{"formula": "Ni9Ga2Ge", "sg": "P-3m1", "xc": "PBEsol", "enthalpy of mixing ΔH_mix from the Pm-3m end members Ni3Ge and Ni3Ga [meV/atom]": 1.108, "Poisson's ratio (Voigt–Reuss–Hill average)": 0.316, "vL (polycrystal) [km s⁻¹]": 5.944, "transverse elastic wave velocity in the polycrystal [km s⁻¹]": 3.086, "θD from the mean sound velocity [K]": 462.7}